Compound & Space group & Functional & Remark & Electro-optical coefficient r33 [pm/V] & Electro-optical coefficient r22 [pm/V] & Electro-optical coefficient r41 [pm/V] & Electro-optical coefficient r51 [pm/V] & Electro-optical coefficient r11 [pm/V] & Electro-optical coefficient r13 [pm/V] \\
\hline
P$_{2}$TeS$_{6}$ & R3, rhombohedral & r2SCAN and r2SCAN+rVV10 & signs depend on the cell's orientation & -3.72 & 3.60 & 3.33 & -0.13 & -0.11 & -0.07 \\